We ran DFT-r2SCAN on Ni4Sn (R-3m, No. 166) and found that its transverse speed of sound in a polycrystal is 2.237 km/s and its elastic Debye temperature is 317.6 K.
When PF3 (Ama2) (-1.5% biaxial strain in the (100) plane) is calculated with GW (G0W0 from r2SCAN), the computed band gap is 10.2 eV.
When Pb3Mg2S4Se (R3m, No. 160) is calculated with MACE-MPA-0+D3(BJ) (machine-learned potential), the lowest optical phonon at the zone centre (negative if imaginary) is 37.14 cm⁻¹.
Experimentally, CdSiO3 (phase not stated) has a formation enthalpy of -1189 kJ/mol (298 K). When CdSiO3 (Pnma, No. 62) is calculated with optPBE-vdW (remark: doubtful: it includes the strain energy of another functional's geometry), the formation energy is -2.0 eV per atom.